{"compound": "Ga3AlO6", "space_group": "R3", "system": "+1.5% biaxial strain in the (0001) plane", "method": "PET-OMAD-S (machine-learned potential)", "strain energy per atom [meV per atom]": 5.872, "average of the two in-plane principal stresses (tension taken as positive) [GPa]": 6.560}